Simulation summary

ScPtSi [Pnma] | isotropic Eliashberg theory in r2SCAN | isotropic Eliashberg Tc: 0.3 K